{"compound": "hydroxylated monoclinic HfO2(-111), with 2.3 terminal OH and 2.3 bridging OH per nm²", "system": "C atom (in C9H24HfN3O3; bonded to 3 H and N; one of 3 alike) of the adsorbed product of the step O-Hf(NEtMe)3* + O3 → O-Hf(NEtMe)2(NMeCHMe-OOOH)* (earlier: Hf(NEtMe)4 binds at O-H and loses NEtMe as HNEtMe), coverage 0.76 per nm²", "method": "PBEsol ΔSCF on r2SCAN+rVV10 geometries", "remark": "not checked against measurements; the product may have lower forms", "XPS chemical shift of C 1s referenced to C bonded to 3 H and one N in TEMAHf vapor [eV]": 0.06}
{"compound": "graphite(0001) surface", "system": "one impact of a neutral 5 eV Ar atom, incidence angle 45° from the surface normal, impact parameters 1.26 and 0.43 Å to two top-layer C atoms, slab at 0 K, at peak force on the projectile", "method": "r2SCAN molecular dynamics", "remark": "one trajectory, not a mean", "force felt by the impacting particle [eV/Å]": 5.2, "distance from the impinging particle to its closest carbon neighbor [Å]": 2.31, "projectile position along the inward surface normal, with the highest host atom as zero [Å]": -2.10}